Simulation summary

hydroxylated monoclinic HfO2 (-111) facet with 2.3 terminal OH and 2.3 μ-OH groups per nm², surface Hf atom (bonded to 6 O, and to F of the adsorbate; 1.6 Å below the adsorbate-free surface's top heavy atom; one of 2 alike) beside intact adsorbed MoF6, θ = 0.76 nm⁻² / HSE06 ΔSCF on r2SCAN+rVV10 geometries (remark: its lab check passed, but had no case like this; partly dissociated, with a bond stretched by over 18%; its calibration, in a metal, may not carry over; less sure for a transition metal in a compound) / Hf 4f7/2 XPS peak position on a binding-energy scale zeroed at the adsorbate-free surface's vacuum level and calibrated with one measured line: 21.60 eV